Calculated properties

Crystal & Space group & System & Theory & Remark & Result & observed \\
\hline
monoclinic GaAl$_{5}$P$_{6}$ & Pm & neutral P vacancy (site 6 of 6), supercell size: 24 atoms & PBEsol+D3(BJ) & - & calculated width of the largest electronic gap close to E$_{F}$ 0.509 eV; calculated ε(lowest unoccupied) − ε(highest occupied) 0.000 eV & - \\
rhombohedral BiFeO$_{3}$ & R3c & - & DFT (r2SCAN) & not the ground state & largest local spin magnetic moment μ$_{spin}$ 4.168 μB & ordered moment 3.8 μB (for Fe, approximate) \\